Simulation summary

According to SevenNet-0 (machine-learned potential), SrCd3Al2 (#191) (with the lattice vectors of SrAg3Al2) has a stiffness matrix element C44 of 31.81 GPa, a Poisson's ratio (Hill) of 0.366, a longitudinal sound speed in the polycrystalline material of 4.597 km/s, an isotropic aggregate V_S of 2.116 km/s and a Debye temperature Θ_D from the average sound velocity of 255.8 K.
At the PET-OMat-S (machine-learned potential) level, Co4FeVS8 (R3m) shows a stiffness matrix element C44 of 54.03 GPa, a Poisson's ratio (Hill) of 0.270, a longitudinal sound speed in the polycrystalline material of 6.040 km/s, an isotropic aggregate V_S of 3.393 km/s and a Debye temperature Θ_D from the average sound velocity of 457.8 K.
At the PBEsol level, SnGeSi10 (P3m1) shows a stiffness matrix element C44 of 46.93 GPa, a Poisson's ratio (Hill) of 0.254, a Vickers hardness (empirical model) of 7.471 GPa, a longitudinal sound speed in the polycrystalline material of 6.992 km/s, an isotropic aggregate V_S of 4.014 km/s and a Debye temperature Θ_D from the average sound velocity of 479.0 K.
According to PET-OMat-S (machine-learned potential), Sr3Fe2O4F2 (#139) has a stiffness matrix element C44 of 16.82 GPa, a Poisson's ratio (Hill) of 0.312, a longitudinal sound speed in the polycrystalline material of 5.176 km/s, an isotropic aggregate V_S of 2.708 km/s and a Debye temperature Θ_D from the average sound velocity of 365.4 K.
According to SevenNet-0+D3(BJ) (machine-learned potential), carbon ditelluride (#166) (remark: doubtful: it relaxed to a cell whose proportions differ from the given one's by over 8%) has a stiffness matrix element C44 of 1.96 GPa and a Poisson's ratio (Hill) of 0.344.
According to PET-OMAD-S (machine-learned potential), ordered LiNbSe1.5S0.5 (#156) has a stiffness matrix element C44 of 40.23 GPa, a Poisson's ratio (Hill) of 0.240, a longitudinal sound speed in the polycrystalline material of 4.769 km/s, an isotropic aggregate V_S of 2.791 km/s and a Debye temperature Θ_D from the average sound velocity of 357.8 K.
At the MACE-MPA-0 (machine-learned potential) level, TiTa3CN3 (P3m1) shows a stiffness matrix element C44 of 116.2 GPa, a Poisson's ratio (Hill) of 0.338, a longitudinal sound speed in the polycrystalline material of 6.017 km/s, an isotropic aggregate V_S of 2.979 km/s and a Debye temperature Θ_D from the average sound velocity of 452.8 K.
At the PBEsol level, Y2CoCrO6 (#148) shows a stiffness matrix element C44 of 93.16 GPa, a largest local magnetic moment (spin contribution) of 2.137 Bohr magnetons, a Poisson's ratio (Hill) of 0.326, a longitudinal sound speed in the polycrystalline material of 7.159 km/s, an isotropic aggregate V_S of 3.640 km/s and a Debye temperature Θ_D from the average sound velocity of 558.5 K.
At the PBEsol level, SrMg6Al2 (P4/mmm) shows a stiffness matrix element C44 of 30.83 GPa, a Poisson's ratio (Hill) of 0.271, a longitudinal sound speed in the polycrystalline material of 5.560 km/s, an isotropic aggregate V_S of 3.114 km/s and a Debye temperature Θ_D from the average sound velocity of 357.8 K.
At the PET-MAD-S 1.6 (machine-learned potential) level, ScPt2Ag (#123) shows a stiffness matrix element C44 of 75.59 GPa, a Poisson's ratio (Hill) of 0.312, a longitudinal sound speed in the polycrystalline material of 4.187 km/s, an isotropic aggregate V_S of 2.190 km/s and a Debye temperature Θ_D from the average sound velocity of 287.2 K.
At the PET-OMat-S (machine-learned potential) level, K2CdCl2Br2 (#139) shows a stiffness matrix element C44 of 4.63 GPa, a Poisson's ratio (Hill) of 0.327, a longitudinal sound speed in the polycrystalline material of 3.017 km/s, an isotropic aggregate V_S of 1.529 km/s and a Debye temperature Θ_D from the average sound velocity of 158.7 K.
According to PET-OMAD-S (machine-learned potential), Mg3PtAu2 (#123) has a stiffness matrix element C44 of 63.63 GPa and a Poisson's ratio (Hill) of 0.383.
According to SevenNet-0+D3(BJ) (machine-learned potential), NaZnCoH6 (#149) has a stiffness matrix element C44 of 15.12 GPa, a Poisson's ratio (Hill) of 0.338, a longitudinal sound speed in the polycrystalline material of 4.386 km/s, an isotropic aggregate V_S of 2.169 km/s and a Debye temperature Θ_D from the average sound velocity of 353.8 K.
At the PET-OMat-S (machine-learned potential) level, CdZn5 (#189) shows a stiffness matrix element C44 of 12.85 GPa, a Poisson's ratio (Hill) of 0.410, a longitudinal sound speed in the polycrystalline material of 3.152 km/s, an isotropic aggregate V_S of 1.228 km/s and a Debye temperature Θ_D from the average sound velocity of 163.2 K.
According to MACE-MPA-0 (machine-learned potential), Ti2PtAl3 (P63/mmc) has a stiffness matrix element C44 of 67.00 GPa, a Poisson's ratio (Hill) of 0.269, a longitudinal sound speed in the polycrystalline material of 5.739 km/s, an isotropic aggregate V_S of 3.226 km/s and a Debye temperature Θ_D from the average sound velocity of 425.0 K.
According to PET-MAD-S 1.6 (machine-learned potential), LiTaTe2 (P63/mmc) has a stiffness matrix element C44 of 32.93 GPa, a Poisson's ratio (Hill) of 0.227, a longitudinal sound speed in the polycrystalline material of 3.511 km/s, an isotropic aggregate V_S of 2.086 km/s and a Debye temperature Θ_D from the average sound velocity of 242.7 K.